Ge3Si4C3 [R3m], +4.5% uniaxial strain along [11-20] by GGA-PBEsol => DOS near EF (about ±0.2 eV) 0.162 states/eV per atom, E_strain 12.85 meV per atom, σ_uniaxial (tensile > 0) 6.031 GPa
MnGa2Al6 [P-62m], P-62m ordering, 67% unlike pairs by DFT-LDA (remark: not the ground state; doubtful: it includes the strain energy of another functional's geometry) => relative energy taking the P-62m atomic ordering with 0% unlike-species pairs as zero 99.96 meV per atom